First-principles data

| formula | symmetry | functional | computed minimum direct band gap [eV] |
|---|---|---|---|
| Sc2InGaN4 | P2/m | GW (G0W0 from PBE) | 3.016 |